Computed values

PET-OMat-S (machine-learned potential) run on MnFe3Pt in I4mm finished: K0 = 125 GPa
GGA-PBEsol run on Y-Ni-Hg compound Y3Ni2Hg3 in P-62m finished: electronic density of states near the Fermi level (within about 0.2 eV) = 0.629 states/eV per atom
r²SCAN run on Nb-Mo compound Nb2Mo5 in I4/mmm, -1.6% [110] uniaxial strain finished: unit-cell edge length a = 3.174 Å, cell parameter along the c axis = 22.47 Å, calculated density = 9.769 g/cc, mean nearest-neighbour distance = 2.717 Å, shortest Nb–X distance (X in the first shell) = 2.749 Å, longest Nb bond length in the first coordination shell = 2.815 Å
MACE-MPA-0 (machine-learned potential) run on Li-Ta-Pt compound LiTaPt2 in P4/mmm (remark: without LO-TO splitting) finished: highest optical phonon frequency at Γ = 415 cm⁻¹
MACE-MPA-0 (machine-learned potential) run on Pd2InTe (palladium indium telluride) in P-6m2 finished: min. optical phonon freq. at Γ (imag. as negative) = 81.50 cm⁻¹
GLLB-SC run on Y2SeO6 in I-42m, -1% biaxial strain in the (110) plane (remark: doubtful) finished: harmonic mean of the directional hole effective masses = 2.082 m_e
GGA-PBEsol run on Pb3CdS4 (lead cadmium sulfide) in P4/mmm, P4mm configuration finished: E − E(P4/mmm ordering) = 0.013 meV/atom
r2SCAN+D3(BJ) run on Sr2SI2 in P-3m1 finished: harmonic mean of the directional hole effective masses = 0.741 m_e, 50th-percentile optical transition energy = 7.346 eV
r2SCAN+rVV10 run on body-centered cubic strontium finished: computed electronic band gap = 0.00 eV [experiment: Sr (fcc, Fm-3m): band gap = 0 eV (a metal, no gap)]
r²SCAN run on La3Cr2N6 (lanthanum chromium nitride) in I4/mmm, AFM, alternating (100) planes finished: calculated density = 6.743 g/cc, mean nearest-neighbour distance = 2.075 Å
r2SCAN+D3(BJ) run on C4H6O2Se2 in P-1, on the lattice of C4H6O2S2 (remark: doubtful) finished: harmonic mean of the directional hole effective masses = 2.482 m_e
HSE06 run on Rb3SbF6 in R3, +2% biaxial (0001) strain at constant perpendicular cell length finished: computed electronic band gap = 5.73 eV
HSE06 run on Pt6In8Si (platinum indium silicide) in R-3 finished: computed electronic band gap = 0.00 eV
rev-vdW-DF2+SOC run on SnHf3Se7Te in P3m1 finished: electronic density of states near the Fermi level (within about 0.4 eV) = 0.223 states/eV per atom
HSE06 run on La2Ni3MnSi4 (lanthanum nickel manganese silicide) in P-4m2, using the La2Ni3MnGe4 cell parameters finished: computed electronic band gap = 0.00 eV
HISS run on Au-Ga compound AuGa in P2_1/m, using the AuAl cell parameters finished: computed electronic band gap = 0.00 eV [experiment: unstrained AuGa (B31, Pnma): band gap = 0 eV (a metal, no gap)]
WC run on HgCu2SiSeTe3 in Cc finished: electronic density of states near the Fermi level (within about 0.4 eV) = 0.333 states/eV per atom
PET-MAD-S 1.6 (machine-learned potential) run on Ta-Ag compound TaAg2 in P6_422 (remark: without LO-TO splitting) finished: highest optical phonon frequency at Γ = 177 cm⁻¹
HSE06+D3 run on C4H6N6O3 in C2/c, +1.2% biaxial strain in the (001) plane finished: longest O bond length in the first coordination shell = 1.352 Å
SG4 run on YLuLa2O6 (yttrium lutetium lanthanum oxide) in P-3m1 finished: K0 = 108 GPa
LDA run on SrPdCl6 (strontium palladium chloride) in R-3 finished: elastic Debye temperature θD = 204.1 K
GGA-PBEsol run on ordered SrTe0.75S0.25 in Pm-3m, [001] axis strained by +2%, remaining dimensions unchanged finished: mean nearest-neighbour distance = 3.241 Å, shortest Te–X distance (X in the first shell) = 3.241 Å, longest Te bond length in the first coordination shell = 3.305 Å
r²SCAN run on Na2ScCoO4 (sodium scandium cobalt oxide) in P2/m finished: harmonic mean of the directional hole effective masses = 2.977 m_e
LDA run on Al3ScS4F4 in P3m1 (remark: doubtful) finished: harmonic mean of the directional hole effective masses = 2.934 m_e